DFT results

With ωB97X-V, we obtain for the reactant complex of the gas-phase oxidative addition Ru(PhEt) + SiHCl3 → RuH(SiCl3)(PhEt) (triplet; PhEt: ethylbenzene) a total Hirshfeld charge on the first reactant's atoms of 0.02 e and a net spin population on the first reactant's atoms of 2.00.